DFT results

1. SnNiCuIn (F-43m): PET-OMat-S (machine-learned potential) lowest optical-branch frequency at the BZ center (negative for an imaginary mode) -42.25 cm^-1
2. LaHfTaO6 (P312): PET-OMat-S (machine-learned potential) lowest optical-branch frequency at the BZ center (negative for an imaginary mode) 70.22 cm^-1
3. willemite-II silicon nitride, -1% biaxial strain in the (001) plane: GGA-PBEsol lowest optical-branch frequency at the BZ center (negative for an imaginary mode) 269.7 cm^-1, mean clamped-ion dielectric constant 4.733; vs expt.: unstrained Si3N4 (phase not stated): electronic permittivity 4
4. iridium oxide (P4₂/mnm), +2% uniaxial strain along [001]: GGA-PBEsol lowest optical-branch frequency at the BZ center (negative for an imaginary mode) 179.6 cm^-1
5. AgLiClBr (P4/mmm): GGA-PBE (remark: doubtful) lowest optical-branch frequency at the BZ center (negative for an imaginary mode) -143.5 cm^-1
6. H₂ZrMoO₆ (R-3): PET-OMAD-S (machine-learned potential) lowest optical-branch frequency at the BZ center (negative for an imaginary mode) -1424 cm^-1
7. ZnO (F-43m), -0.8% uniaxial strain along [111]: PET-MAD-S 1.6+D3(BJ) (machine-learned potential) lowest optical-branch frequency at the BZ center (negative for an imaginary mode) 398.7 cm^-1
8. HgMgSe₂ (R3m): GGA-PBEsol lowest optical-branch frequency at the BZ center (negative for an imaginary mode) 31.51 cm^-1
9. rutile tin dioxide, +1% biaxial strain in the (001) plane: GGA-PBE lowest optical-branch frequency at the BZ center (negative for an imaginary mode) 117.6 cm^-1
10. GaInP₂ (P3m1): MACE-MPA-0 (machine-learned potential) lowest optical-branch frequency at the BZ center (negative for an imaginary mode) 48.51 cm^-1
11. CuAuK₂O₄ (Amm2): LDA+U (remark: doubtful: it relaxed to a cell whose proportions differ from the given one's by over 8%) lowest optical-branch frequency at the BZ center (negative for an imaginary mode) 76.09 cm^-1
12. HZO (Cmmm), +3% uniaxial strain along [100]: GGA-PBEsol lowest optical-branch frequency at the BZ center (negative for an imaginary mode) 107.5 cm^-1, mean clamped-ion dielectric constant 4.917, isotropically averaged refractive index n(λ → ∞) 2.217